Compound & Space group & Case & Method & Remark & ²⁹Si isotropic hf coupling (A$_{xx}$ + A$_{yy}$ + A$_{zz}$)/3 [MHz] & b(²⁹Si) (A∥ = a + 2b) [MHz] \\
\hline
diamond cubic silicon & Fd-3m & ($\mathrm{V_{Si}}$ + $\mathrm{Zn_{Si}}$) complex, charge -1, spin 1/2, about Cs symmetry, nucleus: Si with 3 Si at 2.35 to 2.39 Å and 1 Zn at 2.73 Å, 5.51 Å from the atom with the most spin & PBEsol on HSE06 geometries & the isotropic part lacks core polarization & -175 & -12.6 \\